First-principles data

With r²SCAN+rVV10, we obtain for CuFe<sub>2</sub>GeC<sub>2</sub>O<sub>4</sub>F<sub>12</sub> (C2/m) (remark: the magnetic order is undecided) a largest atomic moment of 3.98 μB, a magnetisation of 0.04 T and a lead of parallel spins over the best other order of -74 meV per magnetic atom.
With r²SCAN+U, we obtain for NaMg<sub>6</sub>NiO<sub>8</sub> (I4/mmm) a largest atomic moment of 0.98 μB, a magnetisation of 0.08 T and a lead of parallel spins over the best other order of 5 meV per magnetic atom.
With r²SCAN, we obtain for La<sub>4</sub>Co<sub>5</sub>Ir (C2/m) a largest atomic moment of 1.61 μB, a magnetisation of 0.00 T, a size of the spin polarisation at Fermi level of 0.00 % and a lead of parallel spins over the best other order of -39 meV per magnetic atom.
With r²SCAN, we obtain for Au<sub>2</sub>IrO<sub>3</sub> (P2) (remark: the magnetic order is undecided) a largest atomic moment of 0.18 μB, a magnetisation of 0.00 T, a size of the spin polarisation at Fermi level of 0.00 % and a lead of parallel spins over the best other order of -2 meV per magnetic atom.
With r²SCAN, we obtain for GeRuO<sub>4</sub> (P2<sub>1</sub>/c) a largest atomic moment of 0.99 μB, a magnetisation of 0.00 T and a lead of parallel spins over the best other order of -185.3 meV per magnetic atom.
Calculations on ZrTi<sub>3</sub>CrMn<sub>3</sub>Fe<sub>4</sub> (R3m) with r²SCAN yield a largest atomic moment of 2.53 μB, a magnetisation of 0.72 T and a size of the spin polarisation at Fermi level of 2 %.
With r²SCAN, we obtain for Sc<sub>4</sub>Si<sub>3</sub> (Pmc2<sub>1</sub>) (remark: the magnetic order is undecided) a largest atomic moment of 0.21 μB, a magnetisation of 0.09 T, a size of the spin polarisation at Fermi level of 21 % and a lead of parallel spins over the best other order of 2 meV per magnetic atom.
Calculations on Ce<sub>3</sub>EuErN<sub>5</sub> (R-3m) with r²SCAN (remark: 4f moments left out; the magnetic order is undecided) yield a largest atomic moment of 6.52 μB, a magnetisation of 0.61 T, a size of the spin polarisation at Fermi level of 75 % and a lead of parallel spins over the best other order of 0.0 meV per magnetic atom.
With r²SCAN+rVV10, we obtain for BiRuTaO<sub>7</sub> (P-1) a largest atomic moment of 1.38 μB, a magnetisation of 0.00 T and a lead of parallel spins over the best other order of -131.6 meV per magnetic atom.
With r²SCAN, we obtain for Sr<sub>2</sub>RuO<sub>5</sub> (P4/nmm) a largest atomic moment of 0.89 μB, a magnetisation of 0.00 T, a size of the spin polarisation at Fermi level of 0.00 % and a lead of parallel spins over the best other order of -6 meV per magnetic atom.
Calculations on ZrRu<sub>2</sub>O<sub>5</sub> (Pmn2<sub>1</sub>) with r²SCAN yield a largest atomic moment of 1.14 μB, a magnetisation of 0.00 T and a size of the spin polarisation at Fermi level of 0.00 %.
With r²SCAN+U+rVV10, we obtain for MoSeF<sub>9</sub> (P6<sub>3</sub>) (remark: the magnetic order is undecided) a largest atomic moment of 0.51 μB, a magnetisation of 0.07 T and a lead of parallel spins over the best other order of 0.0 meV per magnetic atom.